compound, space group, case, theory, remark, result
Pd8CoCuIn6, I4/mmm, -, DFT (PBEsol), -, DOS within ~0.4 eV of EF 0.528 states/eV per atom; spin polarisation near the Fermi level -34.96 %; maximum site-projected spin moment 1.885 μB
Cr1 Mn8 W3, "P3m1, trigonal", -, WC, -, DOS within ~0.4 eV of EF 1.310 states/eV per atom
La2IrIn8, P4/mmm, +2% uniaxial strain along [110], r2SCAN meta-GGA, -, "DOS within ~0.4 eV of EF 0.386 states/eV per atom; strain energy 2.874 meV per atom; uniaxial stress (+ tensile, − compressive) 1.667 GPa"
Ba2 Mn1 Se4, "Fmmm, orthorhombic", -3% uniaxial deformation along [100], DFT (PBEsol), "not the ground state; doubtful: the average over energy may be far from the value at the Fermi level itself, and can even change the other way", DOS within ~0.4 eV of EF 0.560 states/eV per atom
Au2 Cr1 Ni1, "I-4m2, tetragonal", -, DFT-LDA, -, DOS within ~0.4 eV of EF 0.906 states/eV per atom; maximum site-projected spin moment 2.926 μB
Fe1 Pd5 Sb1, "P4/mmm, tetragonal", -1.5% uniaxial deformation along [110], HSEsol, -, DOS within ~0.4 eV of EF 0.202 states/eV per atom; maximum site-projected spin moment 3.927 μB
Ag1 Sb1 Te1, "Pnma, orthorhombic", -, SG4, -, DOS within ~0.4 eV of EF 0.162 states/eV per atom
Ge1 Ir4 Si1, "Pmn21, orthorhombic", -, AM05, -, DOS within ~0.4 eV of EF 0.528 states/eV per atom